Computed values

With DFT (r2SCAN), we obtain for Ta$_3$S$_5$ in P1 a volume of 18.1 Å³/atom. Calculations on holes in CdAsP in I212121 with r2SCAN + SOC (remark: The undoped crystal's own electrons and holes change the coefficient by 10 μV/K or more up to 10¹⁸ per cm³ at 900 K, and the second set's often at heavier doping and lower temperature too. Those values hang on the gap, and on giving electrons and holes the same relaxation time. r2SCAN usually makes a gap too narrow. HSE06 gives these bands a gap of 1.16 eV) yield a Seebeck coefficient at 900 K (doping 1e+18 per cm³) of 358 μV/K, a Seebeck coefficient at 900 K (doping 1e+19 per cm³) of 461 μV/K, a Seebeck coefficient at 900 K (doping 1e+20 per cm³) of 271 μV/K and a Seebeck coefficient at 900 K (doping 1e+21 per cm³) of 102 μV/K. With DFT (r2SCAN), we obtain for Hf2N2S in Immm (at 600 K) a median speed (heat carriers along the best direction) of 2.4 km/s and a median lifetime (heat carriers along the best direction) of 7.5 ps. With DFT (r2SCAN), we obtain for Cu$_3$NbSe$_2$S$_2$ in Cmm2 a rms displacement along one axis (Nb, 0 K) of 3.4 pm and a rms displacement along one axis (Nb, 300 K) of 7.8 pm. Calculations on Y$_2$Pd$_2$O$_7$ in Fd$\bar{3}$m (at a temperature of 600 K) with DFT (r2SCAN) yield a median free path (heat carriers) of 55 nm, a median speed (heat carriers) of 3.8 km/s and a median lifetime (heat carriers) of 15 ps. With r2SCAN + SOC, we obtain for mobile electrons in K$_4$BeP$_2$ in R$\bar{3}$m a Seebeck coefficient at 300 K (doping 1e+18 per cm³) of -352 μV/K, a Seebeck coefficient at 300 K (doping 1e+19 per cm³) of -167 μV/K and a Seebeck coefficient at 300 K (doping 1e+20 per cm³) of -47 μV/K. With DFT (r2SCAN), we obtain for MnIrS$_3$ in R$\bar{3}$ (at a temperature of 300 K) (remark: metallic, and in good metals electrons carry most of the heat; the lattice part leaves out scattering by electrons, so may be too high) a lattice thermal conductivity of 6.8 W/(m K), an isotopically pure lattice thermal conductivity of 6.9 W/(m K), a lattice thermal conductivity in 100 nm grains of 3.6 W/(m K), a lattice thermal diffusivity of 3.2 mm²/s, an isochoric heat capacity of 2.12 MJ/(m³ K) and a heat capacity weighted anharmonic linewidth percent of frequency of 1.2. Calculations on hole-type charge carriers in Zr$_2$Pt$_2$InSb in I$\bar{4}$2d with r2SCAN + SOC (remark: The undoped crystal's own electrons and holes change the coefficient by 10 μV/K or more up to 10¹⁹ per cm³ at 900 K, and the second set's often at heavier doping and lower temperature too. Those values hang on the gap, and on giving electrons and holes the same relaxation time. HSE06 gives these bands a gap of 1.16 eV) yield a Seebeck coefficient at 300 K (doping 1e+18 per cm³) of 559 μV/K, a Seebeck coefficient at 300 K (doping 1e+19 per cm³) of 362 μV/K, a Seebeck coefficient at 300 K (doping 1e+20 per cm³) of 176 μV/K and a Seebeck coefficient at 300 K (doping 1e+21 per cm³) of 49 μV/K.